Compound & Case & Method & Remark & Transition level below conduction band (+1/-1) [eV] \\
\hline
nitrogen-on-oxygen substitutional defect in InGaZnO$_4$ (amorphous) & threefold O site in the pristine host, with Ga at 1.86 Å, Zn at 1.97 Å and In at 2.21 Å & DFT-r2SCAN & a learned potential made the glass; not checked against measurements, and a related check on crystals missed; the RPA puts such levels lower in energy; one site in one model & 0.54 \\